Calculated properties

1. Fr2PdI2Cl4 (space group I4/mmm): r2SCAN with spin–orbit coupling r2SCAN gap with the coupling 0.74 eV
2. triclinic C$_{7}$H$_{6}$O$_{4}$N$_{3}$S$_{2}$Cl (space group No. 1): r2SCAN with spin–orbit coupling r2SCAN gap with the coupling 3.69 eV
3. Ca2AlTaO6 (space group I4/m): r2SCAN with spin–orbit coupling r2SCAN gap with the coupling 4.43 eV
4. tetragonal BaPdF$_{4}$ (space group No. 140): r2SCAN with spin–orbit coupling r2SCAN gap with the coupling 1.84 eV
5. Tl3As2Br9 (space group Cm): r2SCAN with spin–orbit coupling r2SCAN gap with the coupling 2.02 eV
6. orthorhombic KNaSiF$_{6}$ (space group No. 62): r2SCAN with spin–orbit coupling r2SCAN gap with the coupling 8.24 eV
7. rhombohedral K$_{3}$Na$_{3}$SnBr$_{8}$ (space group No. 166): r2SCAN with spin–orbit coupling r2SCAN gap with the coupling 3.31 eV
8. monoclinic Na$_{2}$Al$_{2}$Te$_{3}$S (space group No. 5): r2SCAN with spin–orbit coupling r2SCAN gap with the coupling 2.88 eV
9. K2S2 (space group P-62m): r2SCAN with spin–orbit coupling r2SCAN gap with the coupling 1.76 eV
10. rhombohedral Sc$_{2}$Se$_{3}$ (space group No. 148): r2SCAN with spin–orbit coupling r2SCAN gap with the coupling 1.17 eV; vs observed: Sc2Se3 (Fddd): band gap 2.13 eV
11. RaMg2S3 (space group Immm): r2SCAN with spin–orbit coupling r2SCAN gap with the coupling 2.68 eV
12. RbLaF4 (space group Pnma): r2SCAN with spin–orbit coupling r2SCAN gap with the coupling 7.08 eV
13. RbBrF6 (space group R-3): r2SCAN with spin–orbit coupling r2SCAN gap with the coupling 4.09 eV
14. monoclinic Pb(SH)Br (space group No. 12): r2SCAN with spin–orbit coupling r2SCAN gap with the coupling 2.13 eV
15. monoclinic Li$_{4}$PbGeO$_{6}$ (space group No. 5): r2SCAN with spin–orbit coupling r2SCAN gap with the coupling 2.85 eV
16. monoclinic C$_{10}$H$_{8}$Cl$_{2}$N$_{2}$O$_{2}$ (space group No. 9): r2SCAN with spin–orbit coupling r2SCAN gap with the coupling 3.33 eV
17. monoclinic LiSbAt$_{4}$ (space group No. 12): r2SCAN with spin–orbit coupling r2SCAN gap with the coupling 0.40 eV
18. orthorhombic K$_{2}$BiMoO$_{4}$(PO$_{4}$) (space group No. 73): r2SCAN with spin–orbit coupling r2SCAN gap with the coupling 3.63 eV
19. AgInCl4 (silver indium chloride) (space group P-42c): r2SCAN with spin–orbit coupling r2SCAN gap with the coupling 2.71 eV
20. monoclinic RbVO$_{2}$(SeO$_{4}$)·3H$_{2}$O (space group No. 4): r2SCAN with spin–orbit coupling r2SCAN gap with the coupling 3.25 eV
21. monoclinic Cs$_{3}$KIn$_{2}$Br$_{6}$ (space group No. 12): r2SCAN with spin–orbit coupling r2SCAN gap with the coupling 3.23 eV
22. orthorhombic Th$_{2}$Ta$_{2}$O$_{9}$ (space group No. 20): r2SCAN with spin–orbit coupling r2SCAN gap with the coupling 3.78 eV
23. trigonal KZnScCl$_{6}$ (space group No. 163): r2SCAN with spin–orbit coupling r2SCAN gap with the coupling 4.17 eV
24. In3GaF6 (space group Fm-3m): r2SCAN with spin–orbit coupling r2SCAN gap with the coupling 2.30 eV
25. tetragonal BaMg$_{2}$N$_{2}$ (space group No. 139): r2SCAN with spin–orbit coupling r2SCAN gap with the coupling 1.77 eV
26. orthorhombic (H$_{3}$O)F (space group No. 62): r2SCAN with spin–orbit coupling r2SCAN gap with the coupling 7.72 eV
27. orthorhombic Rb$_{6}$O$_{2}$BrCl (space group No. 65): r2SCAN with spin–orbit coupling r2SCAN gap with the coupling 1.06 eV
28. monoclinic MgBeS$_{2}$ (space group No. 8): r2SCAN with spin–orbit coupling r2SCAN gap with the coupling 3.77 eV
29. Na2Li8U11W2O44 (space group P-1): r2SCAN with spin–orbit coupling r2SCAN gap with the coupling 1.29 eV
30. trigonal RhSeF (space group No. 156): r2SCAN with spin–orbit coupling r2SCAN gap with the coupling 0.97 eV
31. α-Al$_{2}$S$_{3}$: r2SCAN with spin–orbit coupling r2SCAN gap with the coupling 3.55 eV; vs observed: band gap 4.1 eV
32. monoclinic Pb$_{2}$TeO$_{5}$ (space group No. 15): r2SCAN with spin–orbit coupling r2SCAN gap with the coupling 2.57 eV